Q: What does PBEsol (partly with r2SCAN force constants) + T-matrix and Boltzmann transport give for Mg_i in zinc-blende BP [F-43m] (N_defect = 1e20 cm^-3, charge state +2, free-carrier scattering omitted) (remark: the same calculation in r2SCAN missed its lab check on dopants that give free carriers; from a small supercell, whose images affect the defect strongly)?
A: The lattice contribution to thermal conductivity at 300 K including boundary scattering with Lb = 20 nm is 24.6 W m⁻¹ K⁻¹, the lattice contribution to thermal conductivity at 300 K including boundary scattering with Lb = 100 nm is 56.2 W m⁻¹ K⁻¹ and the lattice contribution to thermal conductivity at 300 K including boundary scattering with Lb = 1000 nm is 123 W m⁻¹ K⁻¹.

Q: What does transition-state theory on ωB97M-V//r2SCAN+rVV10 give for the reaction [C4H9S]* + MoO2Cl2 → Cl* + [C4H9S]MoO2Cl at a full inhibitor layer of butanethiol (bound by BuSH + OH* → C4H9S* + H2O; 3.3 per nm²), less one molecule per cell, on amorphous HfO2 with 6.7 OH per 100 Å² of surface (surface cell area 1.19 nm², p = 10 Pa) (remark: not checked against measurements; from a constrained structure, not a true saddle; one patch of a glass that a learned potential made; the constraint may raise the top; with estimated vibrations)?
A: The common logarithm of the net per-site reaction rate in s⁻¹ at 250 °C, competition from other reactions ignored is 3.6, the common logarithm of the net per-site reaction rate in s⁻¹ at 400 °C, competition from other reactions ignored is 3.8 and the common logarithm of the net per-site reaction rate in s⁻¹ at 550 °C, competition from other reactions ignored is 3.7.

Task: estimate the HSE06 on r2SCAN+rVV10 geometries result for a free-standing ZrO2 slab (parent phase: polar orthorhombic Pca21, orientation: (100), cation layers: 7) (polar axis ∥ c, adsorbate-free) (remark: this method missed its lab check; the k-mesh can miss a band edge).
Answer: E_vac − E_VBM(bulk) averaged over both surfaces 8.54 eV

Q: What does r2SCAN+rVV10 give for polar orthorhombic (Pca21) ZrO2 with Ge on 6.25% of the cation sites ((111) film at +2% biaxial strain, one quasi-random Zr30Ge2O64 cell, uniform polarization reversal with the polar and spacer layers swapping roles) (remark: this method missed its lab check; the polar phase is strongly distorted; real films switch at far lower fields)?
A: The intrinsic coercive field from max. dE/dP along the path, forward switching is 3.7 MV/cm and the backward-switching intrinsic Ec, from the steepest gradient of the energy–polarization path is 3.7 MV/cm.

Q: What does optB88-vdW//rev-vdW-DF2 give for the reaction MoF6(g) + 6 Al(CH3)3(g) → Mo(s) + 6 Al(CH3)2F(g) + 3 C2H6(g) (remark: this method missed its lab check, putting depositions too far uphill)?
A: The ΔEel for the reaction is -8.93 eV, the reaction Gibbs energy at 200 °C with all gaseous species at partial pressures of 1 bar is -9.71 eV, the reaction Gibbs energy at 300 °C with all gaseous species at partial pressures of 1 bar is -9.92 eV and the reaction Gibbs energy at 400 °C with all gaseous species at partial pressures of 1 bar is -10.12 eV.

Q: What does transition-state theory on rev-vdW-DF2//r2SCAN+rVV10 give for the reaction C4H10N* + H2 → BuNH2 + H* at a full inhibitor layer of butylamine (bound by BuNH2 → C4H10N* + ½ H2; 6.1 per nm²) on bare Cu(111) (1.48 nm² cell, gas at 10 Pa) (remark: r2SCAN+rVV10 missed its lab check on layers' densities and losses; a higher saddle may lie on the way; an unconfirmed saddle; the saddle may be that of another motion; with estimated vibrations)?
A: The common logarithm of the net per-site reaction rate in s⁻¹ at 150 °C, competition from other reactions ignored is -6.4, the common logarithm of the net per-site reaction rate in s⁻¹ at 250 °C, competition from other reactions ignored is -4.5, the common logarithm of the net per-site reaction rate in s⁻¹ at 350 °C, competition from other reactions ignored is -3.1 and the common logarithm of the net per-site reaction rate in s⁻¹ at 450 °C, competition from other reactions ignored is -2.1.

Q: What does transition-state theory on r2SCAN+rVV10 give for HfCl4 adsorbed on a full inhibitor layer of methanesulfonic acid (bound by MeSO3H + OH* → CH3SO3* + H2O; 3.4 per nm²) on amorphous SiO2 with 4.1 OH per 100 Å² of surface (1.45 nm² supercell) (remark: not checked against measurements; one patch of a glass that a learned potential made; the slab has a lower form; with estimated vibrations)?
A: The molecular desorption activation energy from the local Arrhenius slope at 250 °C is 1.29 eV, the lg(A/s⁻¹) for desorption of the undissociated molecule, T = 250 °C is 18.7, the decadic logarithm of the molecular desorption rate constant in s⁻¹ at 150 °C is 3.4, the decadic logarithm of the molecular desorption rate constant in s⁻¹ at 250 °C is 6.3 and the decadic logarithm of the molecular desorption rate constant in s⁻¹ at 350 °C is 8.3.

Q: What does rev-vdW-DF2 with HSE06 band edges give for H_N in ordered In0.125Al0.875N [Cm] (chemically ordered alloy, 4b position with a first shell of 3 Al and 1 In at a mean radius of 1.92 Å, each μ fixed at its elemental-phase value) (remark: not checked against measurements)?
A: The defect formation energy E^f for a mid-gap Fermi level is 3.75 eV and the most stable charge state with the Fermi level at midgap is 2 e.

Q: What does r2SCAN+rVV10 give for a surface Ni atom (bonded to 6 Si, and to Ru of the adsorbate; 1.2 Å below the adsorbate-free surface's top heavy atom) beside intact adsorbed RuO4 on bare NiSi (010) substrate (Pnma axes, b < a, c) (surface coverage 0.89 nm⁻²) (remark: the thin slab distorts; the surface is metastable, as it has a lower form; partly dissociated, with a bond stretched by over 18%; at best metastable, as a reacted form is lower)?
A: The minimum Ni–Si bond length is 2.33 Å, the longest Ni-Si bond distance is 2.62 Å and the r(Ni_surf–Ru_ads) is 2.76 Å.

Task: estimate the r2SCAN+rVV10//rev-vdW-DF2 result for the surface step CH2CHCHO* + O* → CH2CHCO* + OH* on the (0001) face of ruthenium (remark: the same calculation in rev-vdW-DF2 missed its lab check).
Answer: activation energy relative to the separately adsorbed reactants 1.50 eV

Q: What does scalar-relativistic r2SCAN give for a pair of neutral Mn and Br atoms in vacuum (zero of energy at infinitely separated atoms, lowest electronic state obtained) (remark: not checked against measurements)?
A: The V(r = 0.25 Å) is 9145.3 eV, the V(r = 0.3 Å) is 5998.8 eV, the V(r = 0.35 Å) is 4098.7 eV, the V(r = 0.4 Å) is 2781.0 eV, the V(r = 0.45 Å) is 1950.9 eV and the V(r = 0.5 Å) is 1416.6 eV.

Task: estimate the HSE result for a nearest-neighbor Al_Si–V_N pair in beta-Si3N4 [P6_3/m] (charge -1, spin 1/2, on the N site with 3 Si at a mean 1.73 Å, about Cs symmetry, nucleus: N with 3 Si at 1.74 to 1.78 Å, 1.78 Å from the atom with the most spin).
Answer: principal component of A(¹⁴N) with the smallest absolute value 8.94 MHz, ¹⁴N HFC principal value Aii (second largest in magnitude) 9.08 MHz, ¹⁴N hyperfine A-tensor eigenvalue with the largest absolute value 11.5 MHz and core contribution to A_iso(¹⁴N) -0.50 MHz